{"formula": "W₄Si₃", "sg": "P6/mmm", "xc": "DFT-r2SCAN", "volume [Å³ per atom]": 13.9}
{"formula": "YNbF6", "sg": "Fm-3m", "xc": "DFT-r2SCAN", "volume [Å³ per atom]": 19.3}